| compound | symmetry | case | functional | remark | result |
|---|---|---|---|---|---|
| missing O atom near the interface of amorphous HfO2 with amorphous InGaZnO4 | - | 0.5 Å into the amorphous InGaZnO4 from interface 2, total charge +1, reaction: H in the O vacancy → the vacancy + H on a nearby anion | r2SCAN + transition-state theory with a kT/h prefactor | one path at one site in one model; not checked against measurements | log10(k_forward [s⁻¹]), ZPE included, at 125 °C -5.7; log10(k_forward [s⁻¹]), ZPE included, at 400 °C 2.2 |
| gaseous Mo(CO)4(PMe3)⁻ | - | doublet, anion of: tetracarbonyl(trimethylphosphine)molybdenum | ωB97X-D3(BJ) | - | max. Hirshfeld spin population per carbonyl ligand 0.25; PMe3 Hirshfeld spin population 0.08 |
| RhSi | Pnma | (011) surface, outer planes as cut: Si2/Rh2/Rh2/Si2 at depths of 0.0/0.7/1.0/1.7 Å, axes: 5.6 × 3.1 × 6.4 Å | optB88-vdW//rev-vdW-DF2 | not checked against measurements | surface energy 1.59 J/m² |
| trivalent silicon defect bonded to two Si atoms and one O atom near the interface of La-doped HfO2/SiO2 on Si(001) | - | 0.5 Å into the Si from interface 1, the upper (001) face of Si against SiO2, total charge 0, reaction: Si• + H2 → Si-H + H | DFT-r2SCAN | one path at one site in one model; the released atom ends up bonded, not free; may include a change elsewhere in the stack; the same calculation in HSE06 missed its lab check | barrier for the forward reaction 0.93 eV |
| NiAl (nickel monoaluminide) | Pm-3m | ledge along [011] on the (100) surface terminated by the Al layer, unreconstructed, one layer high, from the vicinal (3 -1 1) surface with terraces 6.1 Å wide, third lowest-energy edge termination in PBEsol at midway chemical potentials, whose least coordinated atom is Al with 4 neighbours, with 1 more Al atom per period than the crystal and its terraces would have | r2SCAN+rVV10 on rescaled PBEsol geometries | run without spin, though a magnetic state lies lower; such dipoles came out smaller than the few measured ones | dipole moment per step-edge period μ_step (positive for a work function decrease) -0.303 D |
| monoclinic (P21/c) Hf0.5Zr0.5O2 with Y on 12.5% of the cation sites and compensating vacancies on 3.12% of the O sites | - | clamped to the polar phase's (001) plane at -2% biaxial strain, in its own lowest orientation, one quasi-random Hf14Zr14Y4O62 cell | DFT-r2SCAN | not checked against measurements | calculated bandgap energy (counting any defect levels) 4.16 eV |
| excess In atom in non-crystalline Al2O3 | - | defect charge +3, EF at mid-gap, mean over cells (lowest-energy site in each) | DD-PBE0 on r2SCAN geometries | not checked against measurements; a learned potential made the glass | E_sol vs. isolated In atom -1.37 eV |
| gas-phase dissociative electron attachment e⁻ + HfCpMe2 → HfCpMe + CH3⁻ | - | - | PBE0-D3(BJ)//ωB97X-D3(BJ) | not checked against measurements | 0 K thermochemical threshold energy 3.19 eV |
| isolated neutral As–W diatomic system | - | lowest electronic state found, unrestricted calculation | scalar-relativistic r2SCAN | - | ⟨S²⟩(R = 0.8 Å) 0.75; ⟨S²⟩(R = 0.9 Å) 0.75; ⟨S²⟩(R = 1 Å) 0.75; ⟨S²⟩(R = 1.1 Å) 0.75; ⟨S²⟩(R = 1.2 Å) 1.02; ⟨S²⟩(R = 1.3 Å) 3.77 |
| bare Cu(111) vs. methylated amorphous SiO2 standing in for SiOCH, σ(Si-CH3) = 2.8 nm⁻², σ(OH) = 1.4 nm⁻² | - | initial uptake of bis(ethylcyclopentadienyl)ruthenium after the inhibitor pivalic acid (100 Pa; a full layer wherever it stays), P_prec = 10 Pa | transition-state theory on r2SCAN+rVV10 (no better than guessing on published processes) | this method missed its lab check on sticking probabilities; first steps on ideal surfaces, not a film's selectivity; one patch of a glass that a learned potential made; the slab may have a lower form; this approach missed its lab check on selectivity; uptake on Cu(111) is rough; uptake on SiOCH may be too high | log10 of the uptake rate ratio of Cu(111) to SiOCH at 250 °C 0.8; log10 of the uptake rate ratio of Cu(111) to SiOCH at 350 °C 3.9 |
| amorphous Si3N4 with 4.3 NH2 and 4.3 NH per nm² | - | reaction N-H* + MoOF4 → N-MoOF3* + HF at a full inhibitor layer of acetylacetone (enol) (bound by Hacac + NH2* → C5H7O2* + NH3; 3.4 per nm²), less one molecule per cell,, 1.16 nm² cell, gas at 10 Pa | transition-state theory on optB88-vdW//r2SCAN+rVV10 | not checked against measurements; its edge-sharing tetrahedra may be unusually reactive; one patch of a glass that a learned potential made; the slab has a lower form; with estimated vibrations | activation energy of the reaction from the adsorbed state, from the local Arrhenius slope at 400 °C 1.81 eV; log10(k/s⁻¹) from the adsorbed state at 400 °C -0.3; decadic logarithm of the reaction probability per incident molecule at 400 °C -8.5 |
| α-Al2O3 | R-3c | Si on Al's site next to a vacancy of Al, charge 0, spin 1, about C1 symmetry, nucleus: Al with 6 O at 1.84 to 1.99 Å, 1.87 Å from the atom with the most spin, mean of 2 alike | DFT-HSE06 | the isotropic part lacks core polarization | isotropic hyperfine parameter a for ²⁷Al -9.70 MHz; ²⁷Al anisotropic hyperfine constant b (A∥ = a + 2b) 0.65 MHz |
| (101) face of alpha-cristobalite SiO2 carrying 4.9 hydroxyls per square nanometre as single silanols | - | C atom (in C7H11HfO2; bonded to 3 C and Hf) of the adsorbed product of the step O-Hf(MeCp)2(OMe)* + H2O → O-Hf(MeCp)(OH)(OMe)* + MeCpH (earlier: Hf(MeCp)2Me(OMe) binds at O-H and loses Me as CH4), 0.61 nm⁻² coverage | HSE06 ΔSCF on r2SCAN+rVV10 geometries | its lab check passed, but had no case like this; the product may have lower forms | carbon 1s ionisation energy referred to the adsorbate-free surface's vacuum level after calibration against a single measured line 290.79 eV |
| Si2N2O/Si(001) stack | - | O atom (bonded to 2 Si at 1.60 to 1.62 Å with an angle of 116°; 2.6 Å from the defect's centre; 4.1 Å into the amorphous Si2N2O from the interface) at a Si dangling bond (backed by two N and one O) with added OH (charge 0; 3.9 Å into the amorphous Si2N2O from the interface) in a stack | DFT-HSE06 | one small model of the interface | O IAO charge (ground state) -0.89 e |
| monoclinic hafnium(IV) oxide | P21/c | native oxygen interstitial, charge -1, spin 1/2, about C1 symmetry, nucleus: O with 1 O at 2.03 Å and 3 Hf at 2.08 to 2.20 Å, 2.03 Å from the atom with the most spin | r2SCAN on HSE06 geometries | this charge is never the stable one; in a test radical the isotropic part was over 25% off the all-electron value | isotropic part of the ¹⁷O hyperfine tensor -69.9 MHz; uniaxial hyperfine constant b of the oxygen-17 nucleus (A∥ = a + 2b) -63.2 MHz |
| gas-phase dissociation Ga(MeCp)Me⁺ → GaMe + MeCp⁺ | - | - | ωB97M-V//ωB97X-D3(BJ) | not checked against measurements; a ground state's spin is unsure | ΔE of dissociation at 0 K 3.90 eV |